First-principles data

La3RhTe2 (I4/mmm); DFT-HSE06; volume: 32 Å³ per atom
ordered Sn0.5Ge0.5AlP2 (Amm2, no. 38), 0% unlike-species pairs, Amm2 ordering; DFT-HSE06; calculated band gap: 0.0 eV
Ga4AlAsBi4 (Imm2, no. 44); PET-OMat-S (machine-learned potential) (remark: without LO-TO splitting); highest zone-center phonon: 290 cm⁻¹
Pt2Al3 (P63/mmc, no. 194); PET-OMat-S (machine-learned potential); volume: 17 Å³ per atom
inverse Heusler Fe2CoSi, +2% isotropic strain within the (001) plane; DFT-r2SCAN; calculated band gap: 0.0 eV
Ir4AgCu (Amm2); DFT-HSE06; formation energy: 0.4 eV per atom
K2PbCd2Te4 (C2/m, no. 12), +2% uniaxial deformation along [100], cell otherwise fixed; DFT-r2SCAN; energy relative to the unstrained cell: 1.583 meV/atom; uniaxial stress, positive in tension: 0.791 GPa
Li4ZrS4 (I-42m, no. 121); WC; formation energy: -1.4 eV per atom
Ba3CaSn2O9 (P-3m1, no. 164); DFT-PBEsol; volume: 15 Å³ per atom
ordered Hg0.2Zn0.8S0.4Te0.6 (R3m, no. 160); DFT-r2SCAN; lattice constant a: 4.179 Å; lattice constant c: 51.72 Å; density: 5.789 g/cm³; mean distance to the nearest neighbour: 2.488 Å; shortest distance from Hg to its first shell of neighbours: 2.758 Å; longest distance from Hg to its first shell of neighbours: 2.769 Å
double perovskite Ca3WO6, +2.4% uniaxial deformation along [100], cell otherwise fixed; DFT-PBEsol; calculated smallest direct gap: 3.304 eV
ordered ScGa0.5Al1.5 (R-3m, no. 166); AM05; volume: 17 Å³ per atom
BeZrIrAl (F-43m, no. 216); DFT-r2SCAN; onset of strong absorption (10 per μm): 1.483 eV; reflectance at 589 nm: 50.30 %; refractive index at 589 nm: 5.155; extinction coefficient at 589 nm: 1.898; refractive index at 193 nm: 1.637; extinction coefficient at 193 nm: 2.360
WCo2Zn (P4/mmm, no. 123), -0.8% isotropic strain within the (001) plane; DFT (LDA); density of states within about 0.2 eV of the Fermi level: 0.701 states/eV per atom; mean Fermi velocity: 4.087 10⁵ m/s; energy relative to the unstrained cell: 1.660 meV/atom; mean in-plane stress, positive in tension: -2.786 GPa
InSbO2 (R-3m, no. 166); DFT-r2SCAN; formation energy: -1.3 eV per atom
ordered RbTe0.75Se0.25 (Pm, no. 6), -3% isotropic strain within the (001) plane; M08-HX; calculated band gap: 3.7 eV
ordered MnGa0.2Al0.8 (P4/mmm, no. 123); DFT-PBEsol; magnetic moment: 0.9 μB per atom
HfCu4Zn (F-43m, no. 216); AM05; density of states within about 0.2 eV of the Fermi level: 0.196 states/eV per atom
W2ZrS2Se4 (P3m1, no. 156); r²SCAN+D3(BJ); volume: 22 Å³ per atom
Hg2SnS2Te (I4/mmm, no. 139); DFT (LDA) (remark: doubtful: it includes the strain energy of another functional's geometry); formation energy: -0.2 eV per atom
BaZn2O3 (Immm, no. 71); BLYP (remark: doubtful: it includes the strain energy of another functional's geometry); formation energy: -1.8 eV per atom
LuNiPb (P63mc, no. 186), P = 8 GPa; DFT-PBEsol; calculated band gap: 0.0 eV
SrPbGeSe4 (Ama2, no. 40); DFT-r2SCAN; onset of strong absorption (10 per μm): 2.407 eV; reflectance at 589 nm: 29.84 %; refractive index at 589 nm: 3.404; extinction coefficient at 589 nm: 0.103; refractive index at 193 nm: 1.803; extinction coefficient at 193 nm: 2.004
Ba2LaTaO6 (R-3, no. 148), -1.5% isotropic strain within the (11-20) plane; SevenNet-l3i5 (machine-learned potential); volume: 16 Å³ per atom